PBEsol (partly with r²SCAN force constants) + T-matrix and Boltzmann transport predicts that an O_C center in 4H-silicon carbide (4H polytype, hexagonal (h) C site, neutral, O relaxed off the site, averaged over directions) (remark: the same calculation in r2SCAN missed its lab check; from a small supercell, whose images affect the defect strongly) has a defect density threshold for 10% suppression of κph at room temperature of 2.1e+18 cm⁻³ and a defect density threshold for 50% suppression of κph at room temperature of 4.3e+19 cm⁻³.